DFT results

Formula & Space group & Case & Functional & Remark & Result \\
\hline
aqueous species Ge(C$_3$H$_4$O$_3$)(OH)$_4$²⁻ & - & octahedral, singlet, ligand bound by 1 alcohol O and 1 carboxyl O; ligand, in any protonation state: L-lactate & B3LYP-D4/C-PCM with no outer waters & - & highest harmonic wavenumber 3810 cm-1 \\
a-In–Ga–Zn–O with cation ratio In:Ga:Zn = 5:1:6 & - & O atom (of a hydroxyl; neighbours In at 2.14 Å (which has 6 O), In at 2.40 Å (5 O); H at 0.988 Å; 0.99 Å from the defect) at an O vacancy holding two H (charge +2; as one H on metal and a hydroxyl; the missing O was bonded to 2 In and 1 Ga; nearest metals Ga at 1.8 Å, In at 2.3 Å, In at 2.4 Å, Zn at 3.4 Å and Zn at 3.7 Å) & r2SCAN ΔSCF & a learned potential made the glass; without the cell's charged background, about 0.2 eV higher per unit of positive charge & core-level O 1s binding-energy shift (relative to its element's mean in the defect-free film) 0.90 eV \\
reaction MoCp2Cl2* → Mo(cyclo[CCHCHCHCH])CpCl2* + H* on Mo(110) precovered with 11.4 O per nm² & - & 1.75 nm² of surface per periodic cell & rev-vdW-DF2 & this method missed its lab check on clean surfaces' barriers; the layer has a lower arrangement that the search missed; the layer rearranges into a higher form than its reference, and a lower one may exist & activation barrier from the adsorbed reactant 1.45 eV \\
C & Fd-3m & Ag on C's site, net spin 3 μB at charge 0 and 2 μB at charge -1 & DD-r2SCAN & the spin is unsure & mass-weighted displacement ΔQ between the charge states (0/-1) 0.92 amu^½ Å; largest displacement of an atom between the charge states (0/-1) 0.07 Å \\
hexagonal boron nitride & - & carbon-on-boron substitution complexed with a beryllium-on-boron substitution ($\mathrm{C_{B}}$–$\mathrm{Be_{B}}$), at the measured lattice, charge -1, spin 1/2, about Cs symmetry, nucleus: C with 3 N at 1.36 to 1.42 Å, part of the defect and with the most spin & r2SCAN on HSE06 geometries & in a test radical the isotropic part was over 25% off the all-electron value & isotropic ¹³C hyperfine coupling a 115 MHz; axial ¹³C hyperfine coupling b (A∥ = a + 2b) 66.1 MHz \\
alpha-gallium nitride & - & phosphorus-on-nitrogen substitution complexed with a magnesium-on-gallium substitution ($\mathrm{P_{N}}$–$\mathrm{Mg_{Ga}}$), charge 0, spin 1/2, about C3v symmetry, nucleus: Mg with 3 N at 1.99 Å and 1 P at 2.49 Å, part of the defect, 2.49 Å from the atom with the most spin & PBEsol on HSE06 geometries & the isotropic part lacks core polarization & isotropic ²⁵Mg hyperfine coupling a 2.66 MHz; axial ²⁵Mg hyperfine coupling b (A∥ = a + 2b) -1.30 MHz \\
SiH$_3$CH$_3$ on tetragonal WSi$_2$(112), Si-terminated, precovered with N(CH$_3$)$_2$ (4.0 nm⁻²) & - & 1.24 nm² of surface per periodic cell & rev-vdW-DF2 & this method missed its lab check on clean surfaces & adsorption energy (negative if bound) -0.29 eV; change in adsorption energy from the clean surface (positive if weaker) 0.02 eV \\
zinc-blende cadmium telluride & #216 & tellurium vacancy ($\mathrm{V_{Te}}$), total magnetic moment 1 μB for q = +1 and 0 μB for q = 0 & DFT (r2SCAN) & one charge is never the lowest (negative U); from an extrapolated curve; such values missed their lab check & relaxation energy (charge +1, from the geometry of charge 0) 0.52 eV \\
wurtzite zinc oxide & #186 & nitrogen-on-oxygen substitution complexed with a copper-on-zinc substitution ($\mathrm{N_{O}}$–$\mathrm{Cu_{Zn}}$), q = -1, C3v & HSE06 at r2SCAN's lattice & - & bond length N-Cu (at the defect) 1.872 Å \\
cubic SiC (silicon carbide) & #216 & N on Si's site at the C core of the 30° Shockley partial, Burgers vector 1/6⟨112⟩, line along ⟨110⟩, glide plane (111), core structure: glide set, with its core atoms paired along the line, one defect per 12.3 Å of line & DFT (r2SCAN) & this method missed its lab check in Si & binding energy to the dislocation (positive if they attract, Fermi level at mid-gap, charge 0 at the core and +1 in the bulk) 1.32 eV; binding energy to the dislocation (positive if they attract, charge +1) 0.78 eV; binding energy to the dislocation (positive if they attract, charge 0) 1.81 eV \\
In vacancy near the interface of In$_{0.5}$Ga$_{0.5}$As strained in-plane to the InP(001) lattice & - & 2.2 Å into the In0.5Ga0.5As from interface 1, at a site bonded to 4 As, Fermi level at the VBM of In0.5Ga0.5As, against tetragonal In & DFT (r2SCAN) & one site in one model; a broken-symmetry spin state; not checked against measurements & formation energy (charge -1) 3.55 eV \\
zinc-blende GaP & F-43m & P on Ga's site, charge -1, spin 1/2, about C3v symmetry, nucleus: P with 3 Ga at 2.32 Å, 3.2 Å from the atom with the most spin & hybrid DFT (HSE06) & the isotropic part lacks core polarization & isotropic ³¹P hyperfine coupling a 29.0 MHz; axial ³¹P hyperfine coupling b (A∥ = a + 2b) 4.46 MHz \\
Al(C2H5)3 adsorbed on Al-terminated γ-TiAl(110) precovered with 3.7 N(CH3)2 per nm² & - & 1.37 nm² of surface per periodic cell & optB88-vdW//rev-vdW-DF2 & the same calculation in rev-vdW-DF2 missed its lab check on clean surfaces; it may split as it lands & adsorption energy (negative if bound) -0.86 eV \\
a-InGaO (In:Ga = 3:1) & - & In atom (bonded to 6 O; 2.77 Å from the defect) at interstitial H (charge +1; as a hydroxyl; nearest metals In at 2.6 Å, In at 2.6 Å, In at 2.6 Å, In at 2.8 Å and In at 3.2 Å) & DFT (r2SCAN) & such values missed their lab check, which had only other elements; a learned potential made the glass; includes a lasting rearrangement of the glass; the sign means little, as η is near 1 & quadrupole coupling C_Q of ¹¹⁵In -118 MHz; field-gradient asymmetry η 0.94 \\
polar Pca2₁ phase of ZrO$_2$ with 3.12 cat.% Mg and 6.25 cat.% Ta & - & zero stress, one Zr$_{29}$Ta$_2$MgO$_{64}$ SQS supercell, best unconstrained minimum-energy path found for switching 32 f.u. & r2SCAN+rVV10 & not checked against measurements & switching barrier 35.0 meV per formula unit \\
a single Ru adatom on Ir(111) with a quarter monolayer of O & - & - & DFT-PBEsol & not checked against measurements; the adatom is metastable, as it's lower once it enters or rearranges the surface; it may sink or react before it hops; the added element's arrangement is assumed & hopping diffusion barrier in the easiest direction 1.062 eV \\